compound	case	theory	remark	mean adsorption energy per F atom (F taken from gaseous HF minus ½ H2, negative if exothermic) [eV]
layer of atomic F on the Si-terminated tetragonal WSi2(112) surface	9.7 F atoms per nm²	BEEF-vdW on rescaled rev-vdW-DF2 geometries	the same calculation in rev-vdW-DF2 missed its lab check on pure metals; metastable, as a structure with another adatom moved lies lower	-1.25
Pd(111) covered with a layer of atomic F	10.1 F atoms per nm²	r2SCAN+rVV10 on rescaled rev-vdW-DF2 geometries	the same calculation in rev-vdW-DF2 missed its lab check on pure metals; metastable, as a structure with a displaced host atom lies lower	0.63
layer of F atoms adsorbed on the (110) surface of RhAl terminated by Al and Rh	10.6 F atoms per nm²	BEEF-vdW on rescaled rev-vdW-DF2 geometries	the same calculation in rev-vdW-DF2 missed its lab check on pure metals; the layer reconstructs the surface, and other reconstructions may be lower; metastable, as a structure with another adatom moved lies lower	-0.91